DFT results

According to r2SCAN+rVV10, triclinic Mo3MgS4 (space group No. 2) has a bulk modulus B_0 of 98 GPa.